According to DFT (r2SCAN), Sc3Pd2Al3Si (P-62m) has a perceptual lightness L* of 80, a CIELAB red-green coordinate a* of 1, a yellowness (b*) of 4 and a CIELAB chroma of 4.